Calculated properties

WCr (space group Imma, No. 74), (001) facet, d_slab = 8.5 Å / DFT-PBEsol / density of states within about 0.2 eV of the Fermi energy 0.976 states/eV per atom
Zr4GaSb (space group P4/mcc, No. 124), Hg on the Ga site, substituted fraction x = 1/4 / hybrid DFT (HSE06) (remark: doubtful: it includes the strain energy of another functional's geometry) / substitutional energy 1.5 eV
Sr2Pd5P2 (space group P4/mmm), Ca substituting for Sr (16-fold site), 1 in 8 / hybrid DFT (HSE06) / density of states within about 0.4 eV of the Fermi energy 0.275 states/eV per atom
RbPdF6 (space group R-3m, No. 166), (11-20) facet, d_slab = 7.7 Å / hybrid DFT (HSE06) / work function Φ 10.0 eV